formula	case	method	remark	polymorph energy of the bulk from which the slab was cut, measured from the monoclinic (P21/c) bulk [meV per cation]
a free-standing (001) film of 6 cation layers cut from tetragonal (P42/nmc) Hf0.5Zr0.5O2	indexed on a 3.6 × 3.6 × 5.2 Å cell, Hf and Zr in alternate planes, with 3 H2O taken up on each face per 26 Å² cell	r²SCAN+rVV10	not checked against measurements	94.5
unsupported (110) nanosheet comprising 8 cationic layers of t-HfO₂ (P42/nmc)	indexing cell: 3.6 × 3.6 × 5.2 Å, surface substitution: O → 2 F, count on each face: 2 per 26 Å² cell	HSE06 on r²SCAN+rVV10 geometries	not checked against measurements	154.7
Pbcn ZrO₂ (101) slab in vacuum (3 cation layers)	hkl relative to a 5.0 Å × 5.6 Å × 5.2 Å cell, unpassivated	one-shot HSE06 on r²SCAN+rVV10 orbitals and geometries	not checked against measurements	108.6